HSE06 gives Zn5In2Te8 [C2] an E_form of -0.55 eV per atom.
r2SCAN gives TaPd [P4/nmm, tetragonal] an E_form of -0.37 eV per atom.
r2SCAN+rVV10 predicts that CaCdGe2As4 [I-4, tetragonal] has an E_form of -0.30 eV per atom.
r2SCAN predicts that Sc7Ni2Te2 [Imm2] has an E_form of -0.69 eV per atom.
HSE06 predicts that Cd5OS4 [I-4m2, tetragonal] has an E_form of -0.79 eV per atom.
r2SCAN gives BaAlGe [P-6m2, hexagonal] an E_form of -0.57 eV per atom.
r2SCAN predicts that CsAlO2 [Fd-3m, cubic] has an E_form of -2.76 eV per atom.
r2SCANh gives Ca2Si2As3P [C2, monoclinic] an E_form of -0.73 eV per atom.
r2SCAN predicts that Li2PbSiS4 [I-42m, tetragonal] has an E_form of -1.09 eV per atom.
r2SCAN predicts that AuIn2 [Fm-3m, cubic] has an E_form of -0.31 eV per atom. In experiments on AuIn2 (Fm-3m), the formation enthalpy is -18 kcal/mol (298.15 K).
r2SCAN gives Mg2ZnO3 [Immm, orthorhombic] an E_form of -2.52 eV per atom.
r2SCAN+U predicts that Mn2TaSe6 [C2/m, monoclinic] has an E_form of -0.66 eV per atom.
r2SCAN predicts that GdTa3O9 [P21/m] has an E_form of -3.29 eV per atom.
r2SCAN gives La2Pd6Sb [C2/m, monoclinic] an E_form of -0.81 eV per atom.
r2SCAN predicts that Mo2SbAs3O12 [Pm] has an E_form of -1.63 eV per atom.
r2SCAN+rVV10 predicts that Sm3CuSiS7 [P6_3, hexagonal] has an E_form of -1.83 eV per atom.
r2SCAN predicts that Ti4ON3 [Pm-3m] has an E_form of -2.10 eV per atom.
r2SCAN predicts that TiTaSb [I4/mmm, tetragonal] has an E_form of -0.38 eV per atom.
r2SCAN predicts that Cu3Sn [Cmcm, orthorhombic] has an E_form of 0.03 eV per atom. In the lab, Cu3Sn (ε) shows a formation enthalpy of -31 kJ/mol (298 K).
r2SCAN predicts that CsP3O8 [P-3, trigonal] has an E_form of -2.25 eV per atom.
r2SCAN gives Ti6Sn2C [Fm-3m, cubic] an E_form of -0.52 eV per atom.
r2SCAN gives Bi12GeO20 [I23] an E_form of -1.36 eV per atom.
r2SCAN predicts that Ti3GeO8 [P-43m, cubic] has an E_form of -2.81 eV per atom.
r2SCAN+rVV10 gives Hg4TeSe2S [I-42m, tetragonal] an E_form of -0.20 eV per atom.
r2SCAN predicts that HfGeO4 [I41/a] has an E_form of -2.83 eV per atom.
r2SCAN predicts that KNa2BN2 [I4/mmm] has an E_form of -0.66 eV per atom.
r2SCAN gives TmMoO4Cl [C2/m, monoclinic] an E_form of -2.76 eV per atom.
r2SCAN gives NaCl-type ThGe an E_form of -0.92 eV per atom.
r2SCAN gives Ho5SiS5 [C2/m] an E_form of -2.13 eV per atom.
r2SCANh predicts that GaAl2N3 [Cm, monoclinic] has an E_form of -1.32 eV per atom.
r2SCAN+rVV10 predicts that Cd2Zn2Te3Se [C2] has an E_form of -0.58 eV per atom.
r2SCAN+rVV10 gives YTaGe [P4/nmm] an E_form of -0.71 eV per atom.